Simulation summary

compound & system & functional & remark & NQCC C_Q for Ga-71 [MHz] \\
\hline
non-crystalline Ga$_{2}$O$_{3}$ & Ga atom (bonded to 5 O; 3.75 Å from the defect) at interstitial H (charge -1; as a hydroxyl; nearest metals Ga at 2.4 Å, Ga at 2.7 Å, Ga at 3.6 Å, Ga at 3.7 Å and Ga at 3.7 Å) & LAK on r2SCAN geometries & such values missed their lab check; a learned potential made the glass; metals trap two of the electrons, and in HSE06 such forms are almost never as stable as charge +1 & -28.3 \\